DFT results

MgCdS2 (space group Pmc21), (010) surface, 14.1 Å film by BEEF-vdW → electron affinity (EA) 4.25 eV
La-Nb-Bi compound La₃NbBi₅ (space group P6₃/mcm, hexagonal) by r²SCAN → computed energy band gap 0.00 eV